With rVV10, we obtain for the (100) surface plane of TaVP2 in Imm2, #44 (9.6 Å thick) an electron work function of 4.92 eV.
With DFT-PBEsol, we obtain for the (010) surface of PtNiSi2 in Pmc21 (17.4 Å film) an electron work function of 4.78 eV.
Calculations on the (010) surface plane of Hf2NiCu in Amm2, #38 (8.1 Å thick) with optB88-vdW yield an electron work function of 3.86 eV.
Calculations on a (0001) film of Fe (about 10 Å thick, with Cu for the outermost Fe) with DFT-PBEsol (remark: doubtful) yield an electron work function of 5.08 eV.
Calculations on the (111) surface plane of AuCu3-type ScIn3 (5.1 Å thick) with DFT-PBE yield an electron work function of 3.77 eV.
Calculations on Sn substituting for Sb (site 2 of 3) in a sheet of BiSb3S3Te3 (1 in 6) with LAK (remark: doubtful) yield an electron work function of 4.93 eV.
With DFT-PBEsol, we obtain for a (110) slab of IrCuAl2 (thickness ≈ 8 Å) an electron work function of 4.85 eV.
Calculations on the (110) surface of PtPdSi2 in Pmc21 (9.2 Å film) with DFT-PBE yield an electron work function of 4.82 eV.